{"formula": "Ti₅Li₂Se₈", "sg": "Cm", "xc": "DFT (r2SCAN)", "K0 [GPa]": 58}